We ran DFT-HSE06 on WLa2O6 (space group P21/c) and found that its E_f is -3.04 eV per atom. As measured, WLa2O6 (phase not stated) has a formation enthalpy of -2807 kJ/mol.